Computed values

[r²SCAN+rVV10] SbNSe (P2₁/c): elastic constant (C11) = 9.2 GPa, elastic constant (C12) = 0.8 GPa, elastic constant (C13) = 2.9 GPa, elastic constant (C22) = 14.4 GPa, elastic constant (C23) = 13.7 GPa, elastic constant (C33) = 28.2 GPa
[r²SCAN+U] Ba₂Y₂Mn₄O₁₁ (Cmmm): elastic constant (C11) = 267 GPa, elastic constant (C12) = 65.0 GPa, elastic constant (C13) = 120 GPa, elastic constant (C22) = 250 GPa, elastic constant (C23) = 82.3 GPa, elastic constant (C33) = 323 GPa
[DFT-r2SCAN] K₂ScSi₄O₁₀F (I4/m): elastic constant (C11) = 184 GPa, elastic constant (C12) = 59.6 GPa, elastic constant (C13) = 16.9 GPa, elastic constant (C33) = 145 GPa, elastic constant (C44) = 40.5 GPa, elastic constant (C66) = 16.7 GPa
[DFT-r2SCAN] BaIrAl₄ (Pmma): elastic constant (C44) = 44.7 GPa, elastic constant (C55) = 27.8 GPa, elastic constant (C66) = 70.2 GPa
[DFT-r2SCAN] Tm2RuB6 (Pbam): elastic constant (C11) = 494 GPa, elastic constant (C12) = 65.2 GPa, elastic constant (C13) = 103 GPa, elastic constant (C22) = 508 GPa, elastic constant (C23) = 92.5 GPa, elastic constant (C33) = 437 GPa
[r²SCAN+rVV10] Ba₂GaSnN (P2₁/m): elastic constant (C11) = 86.5 GPa, elastic constant (C12) = 24.7 GPa, elastic constant (C13) = 27.9 GPa, elastic constant (C22) = 92.5 GPa, elastic constant (C23) = 23.5 GPa, elastic constant (C33) = 61.0 GPa
[DFT-r2SCAN] Cu₃(PO₄)₂·H₂O (C2/c): elastic constant (C44) = 41.0 GPa, elastic constant (C55) = 25.2 GPa, elastic constant (C66) = 50.4 GPa, elastic constant (C15) = -6.5 GPa, elastic constant (C25) = -13.9 GPa, elastic constant (C35) = -11.3 GPa
[DFT-r2SCAN] CoPdGe2 (Pmc21): elastic constant (C11) = 185 GPa, elastic constant (C12) = 104 GPa, elastic constant (C13) = 111 GPa, elastic constant (C22) = 215 GPa, elastic constant (C23) = 93.8 GPa, elastic constant (C33) = 233 GPa
[DFT-r2SCAN] TiIr8 (I4/mmm): elastic constant (C11) = 642 GPa, elastic constant (C12) = 148 GPa, elastic constant (C13) = 256 GPa, elastic constant (C33) = 533 GPa, elastic constant (C44) = 249 GPa, elastic constant (C66) = 158 GPa
[DFT-r2SCAN] Ba₄Ga₂Al₃ (C2/m): elastic constant (C46) = 2.6 GPa
[DFT-r2SCAN] MoRhPt₆ (C2/m): elastic constant (C44) = 142 GPa, elastic constant (C55) = 100 GPa, elastic constant (C66) = 151 GPa, elastic constant (C15) = -23.2 GPa, elastic constant (C25) = 1.4 GPa, elastic constant (C35) = 24.5 GPa
[DFT-r2SCAN] Sc4CBi2 (I4/mmm): elastic constant (C11) = 157 GPa, elastic constant (C12) = 27.2 GPa, elastic constant (C13) = 36.2 GPa, elastic constant (C33) = 152 GPa, elastic constant (C44) = 23.9 GPa, elastic constant (C66) = 52.6 GPa
[DFT-r2SCAN] MoPd12Sn3 (P4/mmm): elastic constant (C11) = 248 GPa, elastic constant (C12) = 143 GPa, elastic constant (C13) = 140 GPa, elastic constant (C33) = 243 GPa, elastic constant (C44) = 78.3 GPa, elastic constant (C66) = 82.9 GPa
[DFT-r2SCAN] CuZn₃InS₅ (P1): elastic constant (C11) = 145 GPa, elastic constant (C12) = 45.4 GPa, elastic constant (C13) = 45.3 GPa, elastic constant (C22) = 120 GPa, elastic constant (C23) = 58.1 GPa, elastic constant (C33) = 120 GPa
[DFT-r2SCAN] Tb3ReO7 (Amm2): elastic constant (C11) = 286 GPa, elastic constant (C12) = 128 GPa, elastic constant (C13) = 78.5 GPa, elastic constant (C22) = 314 GPa, elastic constant (C23) = 109 GPa, elastic constant (C33) = 161 GPa
[DFT-r2SCAN] SrLaMgZn (F-43m): elastic constant (C11) = 48.9 GPa, elastic constant (C12) = 23.6 GPa, elastic constant (C44) = 26.0 GPa